Calculated properties

1. Bi₂AlTe₂BrCl₄ (space group C2/c, No. 15): r²SCAN+D4 area-normalized exfoliation energy 25.5 meV/Å², monolayer ionization potential 7.62 eV, total magnetic moment per area of an isolated single layer 0 μB per nm², calculated difference between the minimum direct gap and the fundamental band gap of the freestanding monolayer 0.00 eV, calculated bulk-to-monolayer band-gap widening 0.00 eV
2. Tl2O (space group P-3m1): vdW-DF-cx area-normalized exfoliation energy 21.6 meV/Å²
3. LiPH₃Cl (space group Pc, No. 7): r²SCAN+rVV10 area-normalized exfoliation energy 9.2 meV/Å²
4. TeSe₂ (space group P-3m1, No. 164): r²SCAN+D4 area-normalized exfoliation energy 17.5 meV/Å²
5. Mg(BF₄)₂ (space group P-3m1, No. 164): r²SCAN+rVV10 area-normalized exfoliation energy 13.0 meV/Å²
6. Si₂O₂NF (space group P2₁, No. 4): optB86b-vdW area-normalized exfoliation energy 23.1 meV/Å²
7. CaCl2 (space group P-3m1): vdW-DF3-opt2 area-normalized exfoliation energy 10.7 meV/Å²
8. ScHI (space group R-3m, No. 166): vdW-DF3-opt2 area-normalized exfoliation energy 17.9 meV/Å², monolayer ionization potential 3.51 eV, total magnetic moment per area of an isolated single layer 0 μB per nm², calculated bulk-to-monolayer band-gap widening 0.00 eV, vacuum potential step across an isolated monolayer 0.00 eV
9. YOCl (space group R-3m): optB86b-vdW area-normalized exfoliation energy 16.3 meV/Å²
10. orthorhombic GeS (space group Pnma, No. 62): r²SCAN+D4 area-normalized exfoliation energy 26.8 meV/Å², monolayer ionization potential 5.32 eV, total magnetic moment per area of an isolated single layer 0 μB per nm², calculated difference between the minimum direct gap and the fundamental band gap of the freestanding monolayer 0.00 eV, calculated bulk-to-monolayer band-gap widening 0.68 eV
11. TlBiSeI₂ (space group P2₁/m, No. 11): r²SCAN+rVV10 area-normalized exfoliation energy 11.7 meV/Å²
12. FeOCl-type ZrNBr: optB86b-vdW area-normalized exfoliation energy 16.4 meV/Å², depth of the freestanding layer's conduction band minimum below the vacuum level 4.71 eV
13. ZrPCl (space group Pmmn, No. 59): vdW-DF3-opt2 area-normalized exfoliation energy 17.4 meV/Å²
14. CrV2I6 (space group C2/m): r²SCAN+U+rVV10 area-normalized exfoliation energy 12.9 meV/Å²
15. PbGeTe₃ (space group R-3, No. 148): r²SCAN+rVV10 area-normalized exfoliation energy 22.3 meV/Å²
16. SnHPO₃ (space group Cc, No. 9): r²SCAN+rVV10 area-normalized exfoliation energy 21.4 meV/Å², monolayer ionization potential 6.39 eV, total magnetic moment per area of an isolated single layer 0 μB per nm², calculated difference between the minimum direct gap and the fundamental band gap of the freestanding monolayer 0.08 eV, calculated bulk-to-monolayer band-gap widening 0.72 eV
17. Bi₃Se₄ (space group R-3m, No. 166): r²SCAN+rVV10 area-normalized exfoliation energy 19.0 meV/Å², monolayer ionization potential 4.65 eV, total magnetic moment per area of an isolated single layer 0 μB per nm², calculated bulk-to-monolayer band-gap widening 0.00 eV, vacuum potential step across an isolated monolayer 0.00 eV
18. Sc2SI2 (space group R-3m): r²SCAN+rVV10 area-normalized exfoliation energy 15.7 meV/Å², monolayer ionization potential 3.83 eV, total magnetic moment per area of an isolated single layer 0 μB per nm², calculated bulk-to-monolayer band-gap widening 0.00 eV, vacuum potential step across an isolated monolayer 0.00 eV
19. monoclinic SiAs: r²SCAN+rVV10 area-normalized exfoliation energy 16.3 meV/Å²
20. ZrH₄Si₂O₄ (space group P-4m2, No. 115): r²SCAN+D4 area-normalized exfoliation energy 10.7 meV/Å²
21. La₂PBr₂ (space group P-3m1, No. 164): r²SCAN+rVV10 area-normalized exfoliation energy 12.7 meV/Å², monolayer ionization potential 4.26 eV, total magnetic moment per area of an isolated single layer 0 μB per nm², calculated bulk-to-monolayer band-gap widening 0.00 eV, vacuum potential step across an isolated monolayer 0.00 eV
22. trigonal Ge₂Sb₂Te₅: r²SCAN+rVV10 area-normalized exfoliation energy 18.8 meV/Å²
23. AsTe₂ (space group C2, No. 5): r²SCAN+rVV10 area-normalized exfoliation energy 21.2 meV/Å²
24. MoO₂Br₂ (space group Cc, No. 9): vdW-DF3-opt2 area-normalized exfoliation energy 14.1 meV/Å²
25. MoSeS (space group P3m1, No. 156): optB86b-vdW area-normalized exfoliation energy 25.3 meV/Å²
26. ZrTa₂Te₆ (space group P-31m, No. 162): r²SCAN+D4 area-normalized exfoliation energy 18.3 meV/Å², exfoliation energy E_exf (dispersion term omitted) 6.5 meV/Å²
27. PdV₂Br₆ (space group P-31m, No. 162): r²SCAN+U+rVV10 area-normalized exfoliation energy 14.1 meV/Å²
28. SbSiTe₃ (space group R-3, No. 148): r²SCAN+rVV10 area-normalized exfoliation energy 16.9 meV/Å²
29. PdRhSe₂I₂ (space group C2/m, No. 12): r²SCAN+rVV10 area-normalized exfoliation energy 14.8 meV/Å²
30. brucite Mg(OH)₂: vdW-DF3-opt2 area-normalized exfoliation energy 31.5 meV/Å²
31. SbSiSeS₂ (space group P-1, No. 2): rev-vdW-DF2 area-normalized exfoliation energy 17.5 meV/Å²
32. AsTeCl (space group P6₃mc, No. 186): r²SCAN+rVV10 area-normalized exfoliation energy 24.0 meV/Å²